Calculated properties

aqueous oxidation of the Si-Si bond of Si(OSiH3)(SiH3)(OH)-SiH3 (a cluster model of silicon with oxygen) by HO2⁻, extra explicit H2O: 3, etchant: 1 mol/L, reaction type: multistep oxidation
functional: r2SCAN-D4/SMD//B3LYP-D4
remark: this method missed its lab check
ΔG‡ at 25 °C (maximum rise in G from the reactants or any prior minimum): 32.1 kJ/mol
per-bond log10 TST rate (rate in s⁻¹) for 1 M etchant at T = 25 °C: 7.2

interstitial N at the Σ7 (321)[-111] symmetric tilt grain boundary in CsCl-type NiAl, areal solute density 1/0.92 nm⁻²
functional: DFT-PBEsol
remark: not checked against measurements
lowest segregation energy relative to an interstitial site in bulk NiAl (negative = favored): -1.09 eV